HISS gives NbSe2Cl2 [C2/m, #12] a calculated Eg (direct) of 2.113 eV.